[r²SCAN] BrF2Rb (space group P63/mmc): E(VB) − E(VB−1) = 0.00 eV
[r²SCAN] MgNiIr2B (space group P4/mmm): avg. Bader charge (Mg) = 1.65 e, avg. Bader charge (Ni) = 0.10 e, avg. Bader charge (Ir) = -0.84 e, avg. Bader charge (B) = -0.08 e
[r²SCAN] Cr2Pt3Rh3 (space group Pmmm): distance between the nearest chromium and rhodium atoms = 2.69 angstrom, distance between the nearest rhodium and platinum atoms = 2.70 angstrom
[r²SCAN] Ba2Ni5Ga4 (space group Fmmm): distance between the nearest nickel and gallium atoms = 2.40 angstrom, distance between the nearest barium and gallium atoms = 3.27 angstrom
[r²SCAN] Fe2Si4Zr3 (space group C2/m): Drude plasma frequency = 2.02 eV, v_F,rms = 2.37 ×10⁵ m/s, ρ_0λ product = 30.8 ×10⁻¹⁶ Ω m², lowest Drude plasma frequency = 1.81 eV, highest plasma frequency ω_p in any direction = 2.19 eV, resistivity–mean free path product along the best axis = 27.7 ×10⁻¹⁶ Ω m²
[r²SCAN] Fe2GePd8 (space group C2/m): saturation magnetization = 0.61 T, spin polarization of the density of states at the Fermi level = -42 %
[r²SCAN] B4LaMn (space group Pbam): nearest-neighbour B–B distance = 1.72 angstrom, distance between the nearest manganese and boron atoms = 2.31 angstrom, distance between the nearest lanthanum and boron atoms = 2.75 angstrom
[r²SCAN] dinickel boride (space group Pnma): hyperbolic spectral bandwidth Δ(ħω) = 0.00 eV, mean interband ε″ (800–2500 nm) = 39
[r²SCAN] Ni5Pd2 (space group Ibam): atomic volume = 12.2 Å³/atom
[r²SCAN] L10 RhV: mean interband ε″ (800–2500 nm) = 21
[r2SCAN+rVV10] pentahydroborite (CaB2O(OH)6·2H2O): dE_g/dP = 103 meV/GPa, computed band-gap deformation potential dE_g/d ln V = -5.14 eV, computed V(∂E_g^dir/∂V) = -5.29 eV, inverse volume compressibility = 50.0 GPa
[r²SCAN] SrIrGa2 (space group Pmmn): ε_2^inter(3 eV) = 9.5, ε_2^inter(5 eV) = 6.9
[r²SCAN] ordered Ba0.2Sr0.8In (space group P4/mmm): distance between the nearest strontium and indium atoms = 3.50 angstrom, distance between the nearest barium and indium atoms = 3.70 angstrom
[r2SCAN+rVV10] TaNi2Te2 (space group Pnma): absorption cross section per unit volume of a small sphere in water from 400 to 700 nm = 11 μm²/μm³, absorption cross section per unit volume of a small sphere in water from 700 to 1350 nm = 3.4 μm²/μm³
[r²SCAN] CuPdPt2 (space group Imma): atomic volume = 14.4 Å³/atom
[r2SCAN+rVV10] SrCaCdAsP (space group Cmc21): m_e* along a = 0.18 m₀, electron effective mass along c = 0.81 m₀, electron mass parallel to the b-axis = 1.1 m₀
[r²SCAN] GeNi2Y (space group Pnma): atomic volume = 15.7 Å³/atom
[r²SCAN] Nb2TaW (space group P2/m): real permittivity ε′ at 633 nm = -1.3, imaginary part of the dielectric function at 633 nm = 21
[r²SCAN] Ca3Ir2Si3 (space group Cmcm): bulk resistivity times mean free path along the axis where the product is largest = 56.5 ×10⁻¹⁶ Ω m²
[r2SCAN+rVV10] CdI4Li2 (space group I-4): convex hull distance ΔE_hull = 18 meV per atom, energy of cohesion = 2.55 eV atom⁻¹, density = 4.22 g/cm3, DFT+SOC formation energy = -1.052 eV atom⁻¹
[r2SCAN+rVV10] C18H10F8 (space group P-1): ⟨V_Bader⟩(C) = 9.6 Å3, ⟨V_Bader⟩(H) = 6.0 Å3, ⟨V_Bader⟩(F) = 15.0 Å3
[r2SCAN+rVV10] Ba6IrPd (space group C2/m): heat of formation = -0.26 eV atom⁻¹
[r2SCAN+U] BaMn2O5Y (space group P4/mmm): d(log moment)/d(log volume) = 0.24, inverse volume compressibility = 129 GPa
[r²SCAN] CrIn2S4 (space group Imma): distance between the nearest chromium and sulfur atoms = 2.47 angstrom, distance between the nearest indium and sulfur atoms = 2.50 angstrom